Calculated properties

1. amorphous InGaZnO4, defect-free: HSE06 ΔSCF on r2SCAN geometries (remark: such values missed their lab check; a learned potential made the glass) change in the mean binding-energy difference O 1s less In 3d (relative to crystalline In2O3, highest of 8 quenched samples) 0.20 eV, 1σ variation of the shift in mean ΔBE(O 1s − In 3d) across 8 quenched models 0.07 eV, change in the mean binding-energy difference O 1s less Zn 2p (relative to crystalline ZnO, mean over 8 quenched samples) -0.31 eV, change in the mean binding-energy difference O 1s less Zn 2p (relative to crystalline ZnO, lowest of 8 quenched samples) -0.49 eV, change in the mean binding-energy difference O 1s less Zn 2p (relative to crystalline ZnO, highest of 8 quenched samples) -0.19 eV, 1σ variation of the shift in mean ΔBE(O 1s − Zn 2p) across 8 quenched models 0.1 eV
2. amorphous mixed oxide of indium, gallium and zinc in the atomic proportions 2:1:1, defect-free, melt-quenched sample 6: LAK ΔSCF on r2SCAN geometries (remark: such values missed their lab check; a learned potential made the glass) change in the mean O 1s − In 3d binding energy difference relative to crystalline In2O3 0.11 eV, shift of the average ΔBE (O 1s − Ga 2p) from its value in crystalline β-Ga2O3 -0.34 eV, change in the mean O 1s − Zn 2p binding energy difference relative to crystalline ZnO -0.48 eV
3. amorphous In-Ga-Zn oxide (In:Ga:Zn = 2:2:1), defect-free, quenched sample 2: r2SCAN ΔSCF (remark: such values missed their lab check; a learned potential made the glass) change in the mean O 1s − In 3d binding energy difference relative to crystalline In2O3 0.11 eV, shift of the average ΔBE (O 1s − Ga 2p) from its value in crystalline β-Ga2O3 -0.29 eV, change in the mean O 1s − Zn 2p binding energy difference relative to crystalline ZnO -0.22 eV